Computed values

With optB88-vdW, we obtain for polarite (BiPd) ((100) plane strained biaxially by +1.6%) a DOS within ~0.4 eV of E_F of 0.451 states/eV per atom. With r2SCAN, we obtain for WRu3O8 [P2/m] (remark: doubtful: the average over energy may be far from the value at the Fermi level itself, and can even change the other way) a DOS within ~0.4 eV of E_F of 0.534 states/eV per atom. With SCAN, we obtain for Ti2W2AlC3 [P3m1] a DOS within ~0.4 eV of E_F of 0.275 states/eV per atom. Calculations on Hf2TiN3 [P2/m] with revTPSS yield a DOS within ~0.4 eV of E_F of 0.359 states/eV per atom. With PBEsol, we obtain for AgCuIn [Cm] (+2% biaxial strain in the (001) plane) a DOS within ~0.4 eV of E_F of 0.242 states/eV per atom, an energy difference ΔE with respect to the unstrained lattice of 2.376 meV atom⁻¹ and an average in-plane stress (tensile positive) of 0.854 GPa. Calculations on NiSbO3 [P4mm] with rev-vdW-DF2 yield a DOS within ~0.4 eV of E_F of 0.392 states/eV per atom. Calculations on Ga3N2P [P3m1] (+2.4% biaxial strain in the (0001) plane) with r2SCAN yield a DOS within ~0.4 eV of E_F of 0.036 states/eV per atom, an energy difference ΔE with respect to the unstrained lattice of 14.02 meV atom⁻¹ and an average in-plane stress (tensile positive) of 6.418 GPa. Calculations on manganese tetraboride (MnB4) [Immm] (ferromagnetic) with PBE yield a DOS within ~0.4 eV of E_F of 0.143 states/eV per atom, a spin polarization P close to the Fermi level of -12.27 % and a largest atomic spin magnetic moment of 0.659 μB. With PBEsol, we obtain for W3Hf4MoSi8 [Pm] a DOS within ~0.4 eV of E_F of 0.579 states/eV per atom. Calculations on Co9PtNi2 [P4/mmm] ((001) plane strained biaxially by +4.5%) with PBEsol yield a DOS within ~0.4 eV of E_F of 1.168 states/eV per atom, a spin polarization P close to the Fermi level of -68.34 %, a largest atomic spin magnetic moment of 1.714 μB and an average in-plane stress (tensile positive) of 9.115 GPa. Calculations on WReS4 [P-3m1] (at 6 GPa) with LDA yield a DOS within ~0.4 eV of E_F of 0.412 states/eV per atom. With PBE+D3(BJ), we obtain for ScB5N6 [P3m1] (lattice fixed to that of AlB5N6) (remark: doubtful: the average over energy may be far from the value at the Fermi level itself, and can even change the other way) a DOS within ~0.4 eV of E_F of 0.103 states/eV per atom. Calculations on Ta3Nb4N7 [C2/m] with LDA yield a DOS within ~0.4 eV of E_F of 0.381 states/eV per atom. With PBEsol, we obtain for WMo2N3 [P-3m1] (-1% [0001] uniaxial strain) a DOS within ~0.4 eV of E_F of 0.453 states/eV per atom, an energy difference ΔE with respect to the unstrained lattice of 2.023 meV atom⁻¹ and a uniaxial stress (+ tensile, − compressive) of -7.050 GPa. With r2SCAN, we obtain for HfZrNb2O8 [C222] (remark: doubtful) a DOS within ~0.4 eV of E_F of 0.500 states/eV per atom. Calculations on Na3PtO2 [P4_2/mnm] with PBE (remark: doubtful) yield a DOS within ~0.4 eV of E_F of 0.740 states/eV per atom.